Calculated properties

Compound & Space group & Method & E$_{mix}$ (ref. Pb$_2$MgGeS$_4$ and Pb$_2$MgGeSe$_4$, both Pmm2) [meV/atom] \\
\hline
Pb$_2$MgGeSe$_3$S & No. 25 & r²SCAN & 7.142 \\